First-principles data

Q: What does r²SCAN+rVV10 give for the perovskite compound KTaO3 ((110) film at -2% biaxial strain, space group Cmmm) (remark: not checked against measurements)?
A: The average length of the bonds to potassium is 2.789 angstrom, the length of the shortest bond to any potassium atom is 2.759 angstrom, the effective CN of K atoms is 12.0, the maximum deviation of potassium from its ideal crystallographic position is 0.00 angstrom, the average length of the bonds to tantalum is 1.973 angstrom and the length of the shortest bond to any tantalum atom is 1.951 angstrom.